Calculated properties

Within r²SCAN-D4 on a saddle from the learned potential OrbMol-v2, the gas-phase abstraction AlH(CH3)2 + Cl → Al(CH3)2 + HCl (remark: not checked against measurements; DFT didn't confirm this saddle) is found to have a relative electronic energy of the doublet TS (separated reactants = 0) of -116.0 kJ/mol.